Computed values

* Mg1 Pt4 Sc3 (P4/mmm, No. 123): r2SCAN mean Bader charge (Sc) 1.68 e, mean Bader charge (Mg) 1.62 e, mean Bader charge (Pt) -1.67 e
* Cu4 Ge1 P10 (R3m, No. 160): r2SCAN mean electron effective mass 0.23 electron masses
* Ba2 O6 V1 Zr1 (I4/mmm, No. 139): r2SCAN+U bulk modulus 166 GPa
* Cl5 F1 Tl2 Zr1 (I4mm, No. 107): r2SCAN+rVV10 distance to the next valence band 0.15 eV
* Y3Ru4Ga4 (I-43m): r2SCAN reflectance (450 nm) 48 %, reflectance (550 nm) 46 %, reflectance (633 nm) 46 %, reflectance (650 nm) 46 %
* Pd3 Ta3 Te14 (P2$_{1}$/m, No. 11): r2SCAN+rVV10 volume 27.4 Å³ per atom
* Cs2 La1 O4 Tl1 (I-4, No. 82): r2SCAN+rVV10 mean Bader charge (Cs) 0.82 e, mean Bader charge (Tl) 1.40 e, mean Bader charge (La) 2.02 e, mean Bader charge (O) -1.27 e
* As2 Ba1 Cu1 (Fmm2, No. 42): r2SCAN interband ε2 (3 eV) 9.5, interband ε2 (5 eV) 7.5
* C2 S1 Se1 Ti4 (P-6m2, No. 187): r2SCAN volume 12.9 Å³ per atom
* Ba5 Eu8 O21 Zn4 (I4/m, No. 87): r2SCAN field gradient Vzz (Zn) 3.49 ×10²¹ V/m², field gradient's asymmetry (Zn) 0.38, quadrupole coupling size (Zn) 10.3 MHz, highest NQR line (Zn) 3.01 MHz
* Y2RuGa8 (P4/mmm): r2SCAN plasma frequency 4.61 eV, rms Fermi velocity 7.21 ×10⁵ m/s, resistivity times mean free path 17.5 ×10⁻¹⁶ Ω m², lowest plasma frequency 3.71 eV, highest plasma frequency 4.99 eV, resistivity times mean free path along best axis 15.0 ×10⁻¹⁶ Ω m²
* Ag1 S6 Ti3 (P-31c, No. 163): r2SCAN wavelength (dip in reflectance) 400 nm, reflectance (dip in reflectance) 24 %